Computed values

clean Si(100)-p(2×2) buckled-dimer surface after addition of 5.1 F atoms per nm², recoil ejection of SiF from the surface, single trajectory, recoil energy 8.243 eV, whole SiF group kicked along the outward surface normal, 3 Si–Si bonds to the surface, group's Si atom 1.51 Å below the topmost atom, 1.18 nm² cell, 0 K by r2SCAN molecular dynamics -> maximum atomic displacement in the slab as the SiF clears the surface 1.47 Å
amorphous phase of In-Ga-Zn-O with 3:2:1 cation stoichiometry, O atom (bonded to 3 In and 1 Ga; 2.96 Å from the defect) at interstitial H (charge -1; as a hydroxyl; nearest metals Ga at 2.6 Å, In at 2.7 Å, In at 2.8 Å, In at 3.0 Å and In at 3.4 Å) by DFT (r2SCAN) (remark: such values missed their lab check; a learned potential made the glass; it may ionize in a larger cell; metals trap two of the electrons, and in HSE06 such forms are almost never as stable as charge +1) -> C_Q (e²qQ/h) of ¹⁷O -2.32 MHz, asymmetry parameter η of the electric field gradient tensor 0.69
elementary step HCOOH* → CHOH* + O* on Rh(111) precovered with 1.9 cyclopentadienyl groups per nm², surface cell area 1.57 nm² by rev-vdW-DF2 (remark: not checked against measurements; an adsorbed state may be short-lived) -> reaction energy at infinite separation of the adsorbed species 0.12 eV
trimethylsilylated α-cristobalite SiO2(101) (2.4 OSiMe3/nm², 2.4 OH/nm²), band of the antisymmetric deformation of CH3 bonded to Si (4 modes per cell) at the reacting site before the step O-H* + SiMe3(NMe2) → O-SiMe3* + HNMe2, cell area 1.6 nm² by r2SCAN+rVV10 (remark: such values missed their lab check in r2SCAN+rVV10; one of several forms of this termination) -> harmonic freq. (intensity-weighted avg.) 1449 cm⁻¹, harmonic vibrational frequency upon H-to-D isotopic substitution 1046 cm⁻¹
amorphous gallium zinc oxide with an atomic Ga:Zn ratio of 1:1, O atom (of a hydroxyl; neighbours Zn at 1.94 Å (which has 4 O), Zn at 2.08 Å (4 O), Zn at 2.20 Å (4 O); H at 0.968 Å; 0.97 Å from the defect) at interstitial H (charge +1; as a hydroxyl; nearest metals Zn at 2.3 Å, Zn at 2.4 Å, Zn at 2.4 Å, Zn at 2.6 Å and Ga at 3.6 Å) by HSE06 on r2SCAN geometries (remark: such values missed their lab check; a learned potential made the glass) -> C_Q (e²qQ/h) of ¹⁷O -6.03 MHz, asymmetry parameter η of the electric field gradient tensor 0.56
bulk crystalline CuCl2 [C2/m], etch reaction CuCl2(s) + CH3COOH(g) → CuCl(CH3COO)(g) + HCl(g) by rev-vdW-DF2//r2SCAN+rVV10 (remark: only r2SCAN+rVV10 has a lab check's verdict) -> overall ΔE per removed atom 1.65 eV
sapphire (aluminum(III) oxide), As at the Al position (As_Al), net magnetization 1 μB (q = -3), 0 μB (q = -4), metastable geometry for q = -4 by DFT (r2SCAN) (remark: one charge is never the lowest (negative U); an unsure charge correction; such energies were too low in their lab check) -> vertical defect-to-conduction-band transition energy, initial charge -4 2.20 eV, E_em^vert (h⁺ capture, initial q = -4) 4.95 eV
amorphous indium gallium oxide with an atomic In:Ga ratio of 3:1, In atom (neighbours O at 2.04, 2.07, 2.09, 2.26 and 2.29 Å; nearest metal Ga at 3.09 Å; 2.31 Å from the defect) at an O vacancy (charge +2; the missing O was bonded to 2 In and 2 Ga; nearest metals Ga at 2.3 Å, In at 2.3 Å, Ga at 2.4 Å, In at 2.6 Å and Ga at 3.4 Å) by LAK on r2SCAN geometries (remark: such values missed their lab check, which had only other elements; a learned potential made the glass; includes a lasting rearrangement of the glass) -> indium-115 quadrupolar coupling C_Q -287 MHz, asymmetry parameter η of the electric field gradient tensor 0.53
polar orthorhombic (Pca21) HfO2 with Mg on 6.25% of the cation sites and W on 6.25% of the cation sites, stress-free, one quasi-random Hf28Mg2W2O64 cell, uniform polarization reversal through the tetragonal structure by r2SCAN+rVV10 (remark: the tetragonal structure is distorted) -> mean anion travel with respect to the cation sublattice 0.556 Å, path-averaged Z* per anion -1.98 e
SiGe (F-43m) with Be on 3.12% of the Si sites (7.3×10²⁰ cm⁻³), ordered alloy, periodic array of neutral dopants, at the undoped r2SCAN lattice, no spin-orbit coupling by HSE06 on r2SCAN geometries (remark: not checked against measurements) -> zone-folding-corrected Fermi velocity ratio v_F(doped)/v_F(undoped band) 1.01, spectral weight of the unfolded band at the Fermi surface 83 %, relative Be weight in the band's Fermi-surface states 4.6 %, contribution of the replaced host atom to the band at the Fermi surface before doping 1.3 %
amorphous Ga-Zn oxide (Ga:Zn = 2:1), Ga atom (bonded to 4 O; 2.71 Å from the defect) at an O vacancy holding one H (charge +1; as H on metal; the missing O was bonded to 3 Ga; nearest metals Ga at 1.6 Å, Ga at 2.2 Å, Ga at 2.7 Å, Zn at 3.2 Å and Ga at 3.5 Å) by DFT (r2SCAN) (remark: not checked against measurements; a learned potential made the glass; without the cell's charged background, about 0.2 eV higher per unit of positive charge; with the core hole its sign may differ) -> initial-state gallium 1s core-electron binding energy minus its mean value in the film without defects 0.55 eV, initial-state Ga 1s core-level binding energy shift relative to the same atom in the defect-free structure 0.25 eV
Ti5Si3 [P63/mcm], dissolved Rh, rich limits set by the pure elements or spontaneous vacancies, ignoring other compounds by optB86b-vdW on r2SCAN geometries (remark: not checked against measurements; this route is in doubt) -> Q_int (equilibrium, Ti-rich, from the most stable site) 1.71 eV, Q_int (equilibrium, Si-rich, from the most stable site) 1.99 eV
transition state of the gas-phase reaction CoCp2 + SiF(OSiH3)3 → CoCpF + Si(OSiH3)3(cyclo[CHCHCHCHCH]), quartet path; second reactant: a molecular model of a fluoride; surface modeled: silica by ωB97X-D3(BJ) -> d(Co–C) of the breaking bond 2.29 Å, bond order (Mayer) of the Co–C bond undergoing cleavage 0.83, d(Si–F) of the breaking bond 1.83 Å, bond order (Mayer) of the Si–F bond undergoing cleavage 0.55, r(Co–F) for the bond being formed 1.99 Å, Mayer's bond order for the nascent cobalt-fluorine bond 0.30
monoclinic zirconium(IV) oxide [P2_1/c, No. 14], Sc–vacancy defect pair (Sc_Zr–V_O), charge +2, spin 1/2, on the O site with 3 Zr at a mean 2.09 Å, about C1 symmetry, nucleus: Sc with 6 O at 2.04 to 2.17 Å, part of the defect, 2.17 Å from the atom with the most spin by hybrid DFT (HSE06) (remark: transition-metal guests' couplings missed their lab check) -> ⁴⁵Sc principal hyperfine coupling constant (smallest in magnitude) -9.46 MHz, ⁴⁵Sc A-tensor principal component of intermediate magnitude -14.0 MHz, scandium-45 principal hyperfine parameter of greatest magnitude -15.1 MHz, ⁴⁵Sc hyperfine A_iso (core-polarization term) 1.36 MHz
single Cu adatom at a type-A step edge (square microfacet) of Zn(0001) by RPBE (remark: the same calculation in r2SCAN+rVV10 missed its lab check on barriers; the adatom is metastable, as it's lower once it enters or rearranges the surface) -> upper-terrace diffusion barrier (hopping) 0.013 eV, E_d for hopping along the lower side of the step edge 0.289 eV, interlayer hopping barrier E_a, upper step edge → lower terrace 0.013 eV, additional step-edge barrier for hopping down, taken as descent saddle energy minus terrace saddle energy -0.033 eV, step-down diffusion barrier via atomic exchange, relative to the upper-edge site 0.013 eV, additional step-edge barrier for exchange descent, taken as descent saddle energy minus terrace saddle energy -0.033 eV
wolfram [Im-3m, No. 229], Zn randomly substituted for W, c = 3.0/100 per lattice site by DFT (PBEsol) -> root mean square deviation (RMSD) of atomic positions from the lattice sites 0.02 Å, maximum principal strain relative to the perfect crystal at equal volume, in any cell, ±2 percentage points 0.1 %